{"compound": "reaction MoO2Cl2* + Al* → MoO2Cl* + AlCl* on the Mo(110) surface", "method": "RPBE//rev-vdW-DF2", "remark": "the barrier may be too low, as DFT didn't follow the whole path", "activation barrier from the separately adsorbed reactants [eV]": 0.76}
{"compound": "pristine (10-10)-oriented slab of wurtzite-phase ZnO", "system": "Cl atom (bonded to 2 Zn of the surface; one of 2 alike) of the adsorbed product of the step HfCl3* → HfCl2* + Cl* (earlier: HfCl4 dissociates at its bond to Cl), adsorption density 0.75 nm⁻²", "method": "r2SCAN+rVV10", "remark": "the product may have lower forms", "shortest bond length Cl-Zn (to the surface) [Å]": 2.27, "longest bond length Cl-Zn (to the surface) [Å]": 2.41, "height above the adsorbate-free surface's top heavy atom [Å]": 2.2}
{"compound": "isolated neutral Zr–Bi atom pair", "system": "pair energy minus the sum of the isolated-atom energies, lowest state found", "method": "scalar-relativistic Hartree-Fock", "remark": "not checked against measurements", "interaction energy (0.35 Å apart) [eV]": 11138.7, "interaction energy (0.4 Å apart) [eV]": 7674.7, "interaction energy (0.45 Å apart) [eV]": 5376.3, "interaction energy (0.5 Å apart) [eV]": 3860.1, "interaction energy (0.6 Å apart) [eV]": 2143.5, "interaction energy (0.7 Å apart) [eV]": 1266.2}
{"compound": "α-aluminum oxide", "system": "F-for-O substitution (FO), charge 0, spin 1/2, about C2 symmetry, nucleus: Al with 5 O at 1.82 to 2.02 Å, with the most spin, mean of 2 alike", "method": "r2SCAN on HSE06 geometries", "remark": "this charge is never the stable one; the isotropic part lacks core polarization", "isotropic ²⁷Al hyperfine coupling a [MHz]": 580, "axial ²⁷Al hyperfine coupling b (A∥ = a + 2b) [MHz]": 22.7}
{"compound": "adsorbed Si(CH3)2(N(C(CH3)(NCH3))(CH3)) on the Cu(111) surface", "method": "rev-vdW-DF2", "shortest bond from adsorbate N to surface Cu [Å]": 2.06, "shortest bond from adsorbate Si to surface Cu [Å]": 2.43, "longest C-N bond length within the adsorbate [Å]": 1.47, "C-C bond length within the adsorbate [Å]": 1.51, "N-Si bond length within the adsorbate [Å]": 1.84, "longest Si-C bond length within the adsorbate [Å]": 1.91}
{"compound": "SrIrP", "space_group": "P213", "system": "at the r2SCAN equilibrium geometry", "method": "LAK", "product ρλ of resistivity and mean free path (constant mean free path) [×10⁻¹⁶ Ω m²]": 37.9}
{"compound": "clean CoSi2(111) surface with Si–Co–Si trilayer termination", "system": "C atom (bonded to 3 H and Pt; 6.3 Å above the adsorbate-free surface's top heavy atom) of intact adsorbed Pt(MeCp)Me3, adsorption density 0.91 nm⁻²", "method": "r2SCAN ΔSCF on r2SCAN+rVV10 geometries", "remark": "not checked against measurements; a charge-transfer final state, so the main line may lie higher", "core-level C 1s binding-energy shift (relative to C bonded to 3 H and Pt in gaseous Pt(MeCp)Me3, after adding the adsorbate-free surface's work function) [eV]": 0.19, "final-state (screening) part of the C 1s shift (relative to C bonded to 3 H and Pt in gaseous Pt(MeCp)Me3, after adding the adsorbate-free surface's work function) [eV]": -2.03}
{"compound": "single Si vacancy at the mixed Si/Zr-terminated Zr2Si(101) surface (CuAl2 type)", "system": "unreconstructed surface, lowest-energy termination", "method": "RPBE", "remark": "the same calculation in r2SCAN missed its lab check on pure metals' adatoms; uses lower magnetic states in which it wasn't relaxed; this ideal face wouldn't be stable in equilibrium; the path runs obliquely to this direction", "migration barrier (along [-1-11]) [eV]": 1.99, "activation energy of diffusion, formation plus migration (along [-1-11], stoichiometric crystal at 300 °C) [eV]": 3.25, "migration barrier (across [-1-11]) [eV]": 1.99, "activation energy of diffusion, formation plus migration (across [-1-11], stoichiometric crystal at 300 °C) [eV]": 3.25}